Simulation summary

Crystal  Case  Functional  Remark  ⁷⁵As isotropic hfcc [MHz]  b(⁷⁵As) (anisotropic hf term, A∥ = a + 2b) [MHz]
GaAs (gallium monoarsenide)  Cr(Ga) defect, charge -1, spin 2, about Cs symmetry, nucleus: As with 3 Ga at 2.41 to 2.44 Å and 1 Cr at 2.48 Å, 2.48 Å from the atom with the most spin  PBEsol on HSE06 geometries  the isotropic part lacks core polarization; in a test radical the isotropic part was over 25% off the all-electron value  -31.8  -6.84